{"formula": "Mo₂NbReS₈", "case": "isolated sheet", "xc": "HSEsol", "theoretical bandgap energy [eV]": 2.22}